Pb2SmAl3O8 (space group Pn-3m), O monovacancy (VO), Wyckoff site 8e at 0.14, 0.14, 0.14, growth conditions giving the lowest defect formation energy / r²SCAN with HSE06 band edges (remark: The perfect crystal gains by a distortion that a defect or a carrier set off in another calculation, so it is probably unstable at 0 K, and these numbers are for the undistorted form) / defect formation energy of the +2 charge state for E_F at the valence band edge -2.60 eV / defect formation energy of the +1 charge state for E_F at the valence band edge -0.67 eV / defect formation energy of the 0 charge state for E_F at the valence band edge 1.67 eV / defect formation energy of the -1 charge state for E_F at the valence band edge 5.48 eV / defect formation energy of the -2 charge state for E_F at the valence band edge 9.60 eV